Simulation summary

LAK on r²SCAN geometries run on a-InGaZnO4 cooled at a rate of 3 × 10¹² K/s, In atom (bonded to 5 O; 3.80 Å from the defect) at an O vacancy holding one H (charge -1; as H on metal; the missing O was bonded to 1 In, 1 Ga and 2 Zn; nearest metals Ga at 1.7 Å, Zn at 1.9 Å, In at 2.4 Å, Zn at 2.5 Å and Ga at 3.5 Å) (remark: such values missed their lab check, which had only other elements; a learned potential made the glass; it may ionize in a larger cell; metals trap two of the electrons, and in HSE06 such forms are almost never as stable as charge +1) finished: C_Q(¹¹⁵In) = -226 MHz
r2SCAN run on amorphous In-Zn oxide (In:Zn = 1:3), In atom (bonded to 5 O; 3.90 Å from the defect) at an O vacancy (charge +2; the missing O was bonded to 2 In and 2 Zn; nearest metals In at 2.2 Å, Zn at 2.5 Å, Zn at 2.5 Å, In at 2.7 Å and In at 3.2 Å) (remark: such values missed their lab check, which had only other elements; a learned potential made the glass) finished: C_Q(¹¹⁵In) = -85 MHz, η (EFG) = 0.75
r2SCAN run on amorphous In2O3 (a-In2O3), In atom (bonded to 5 O; 3.99 Å from the defect) (the higher in coupling of 2 such) at an O vacancy (charge 0; the missing O was bonded to 4 In; nearest metals In at 2.0 Å, In at 2.0 Å, In at 2.4 Å, In at 2.7 Å and In at 4.0 Å) (remark: such values missed their lab check, which had only other elements; a learned potential made the glass; it may ionize in a larger cell; the sign means little, as η is near 1) finished: C_Q(¹¹⁵In) = -160 MHz, η (EFG) = 0.99
r²SCAN with semicore states run on amorphous In-Zn-O with In:Zn = 1:2, In atom (bonded to 6 O at 2.08 to 2.37 Å), defect-free, quenched sample 2 (remark: such values missed their lab check, which had only other elements; a learned potential made the glass) finished: C_Q(¹¹⁵In) = 277 MHz
HSE06 on r²SCAN geometries run on amorphous In-Ga-Zn-O (In:Ga:Zn = 2:1:1), In atom (bonded to 4 O and 2 H; to 6 O without the defect; 2.07 Å from the defect) at an O vacancy holding two H (charge 0; as two H on metals; the missing O was bonded to 2 In and 2 Zn; nearest metals Zn at 2.0 Å, In at 2.1 Å, In at 2.2 Å, Zn at 2.5 Å and Zn at 3.4 Å) (remark: such values missed their lab check, which had only other elements; a learned potential made the glass; the sign means little, as η is near 1) finished: C_Q(¹¹⁵In) = 312 MHz